Simulation summary

crystal	system	functional	remark	result
amorphous ternary oxide containing indium and gallium in a mole ratio of 1 to 1	Ga atom (bonded to 4 O at 1.83 to 1.87 Å), quenched structure 8, no defects	LAK on r2SCAN geometries	such values missed their lab check; a learned potential made the glass	quadrupole coupling C_Q of ⁷¹Ga -17.4 MHz
the reaction CH3NCH2* → CH2NCH2* + H* on Al-terminated Ni2Al3(10-11)	-	RPBE//rev-vdW-DF2	not checked against measurements	reaction energy (each species adsorbed separately) 0.28 eV